{"compound": "post-reactive complex for Ta(CH₃)₂F₃ + Al(CH₃)₃ → Ta(CH₃)₃F₂ + Al(CH₃)₂F (ligand exchange, gas phase)", "system": "singlet state", "method": "ωB97X-D3(BJ)", "Ta-F distance (bond that the reaction breaks) [Å]": 2.27, "Ta-F Mayer bond order (bond that the reaction breaks)": 0.28, "Al-C distance (bond that the reaction breaks) [Å]": 3.69, "Al-C Mayer bond order (bond that the reaction breaks)": 0.00, "Ta-C distance (bond that the reaction forms) [Å]": 2.14, "Ta-C Mayer bond order (bond that the reaction forms)": 1.12}